Computed values

According to AM05, rock-salt AgBr [Fm-3m] (+1% biaxial strain in the (111) plane) (remark: doubtful) has a hole mass (harmonic mean over directions) of 0.539 m_e. Experiment gives unstrained AgBr (Fm-3m) a hole mass of 0.79 m_e (single crystal, polaron mass; one of two values from band anisotropy, cyclotron resonance). At the PBE+D3(BJ) level, ordered AlSe0.75S0.25 [P3m1, #156] (-3% biaxial strain in the (0001) plane) shows a hole mass (harmonic mean over directions) of 0.485 m_e, an energy relative to the unstrained cell of 17.10 meV/atom and a mean in-plane stress, positive in tension of -3.996 GPa. According to revPBE+D3(BJ), GaAl2As3 [P3m1, #156] has a hole mass (harmonic mean over directions) of 0.190 m_e. At the DFT-PBEsol level, ordered Ge0.1Si0.9 [I-4m2, #119] shows a hole mass (harmonic mean over directions) of 0.208 m_e. According to AM05, H2TeO3 [P1, #1] has a hole mass (harmonic mean over directions) of 2.520 m_e. According to DFT-PBEsol, paraelectric lithium niobate [R-3c, #167] (at 1.5 GPa) (remark: doubtful) has a hole mass (harmonic mean over directions) of 1.756 m_e. According to DFT-PBE, PbZnTe2 [R3m, #160] has a hole mass (harmonic mean over directions) of 0.391 m_e. According to DFT-PBEsol, TaNbO5 [P2/m] (-1% biaxial strain in the (010) plane) has a hole mass (harmonic mean over directions) of 1.723 m_e, an energy relative to the unstrained cell of 4.146 meV/atom and a mean in-plane stress, positive in tension of -5.234 GPa. According to DFT-PBE, half-Heusler TiPtGe [F-43m, #216] (+1.6% biaxial strain in the (001) plane, other dimensions held) has a hole mass (harmonic mean over directions) of 0.630 m_e, an energy relative to the unstrained cell of 9.119 meV/atom and a mean in-plane stress, positive in tension of 4.888 GPa. At the DFT-PBEsol level, alpha-iron(III) fluoride (remark: doubtful) shows a hole mass (harmonic mean over directions) of 1.320 m_e. According to rev-vdW-DF2, GaAlBN3 [P3m1, #156] has a hole mass (harmonic mean over directions) of 0.523 m_e. According to DFT-PBE, cadmium gallate [Fd-3m, #227] (on the lattice of CdIn2O4) (remark: doubtful) has a hole mass (harmonic mean over directions) of 1.814 m_e. At the DFT-r2SCAN level, ordered PbTi0.5Hf0.5O3 [P4/mmm, #123] (at 8 GPa) shows a hole mass (harmonic mean over directions) of 0.443 m_e. At the DFT-PBEsol level, rock-salt rubidium bromide [Fm-3m, #225] (-1% biaxial strain in the (001) plane) shows a hole mass (harmonic mean over directions) of 1.292 m_e, an energy relative to the unstrained cell of 1.065 meV/atom and a mean in-plane stress, positive in tension of -0.398 GPa. At the DFT-PBEsol level, β-quartz GeO2 [P6222] (at 4 GPa) (remark: doubtful) shows a hole mass (harmonic mean over directions) of 3.433 m_e. According to DFT-PBE, ordered GaP0.4As0.6 [I-4m2, #119] (-2.4% biaxial strain in the (001) plane) has a hole mass (harmonic mean over directions) of 0.159 m_e, an energy relative to the unstrained cell of 10.16 meV/atom and a mean in-plane stress, positive in tension of -3.045 GPa.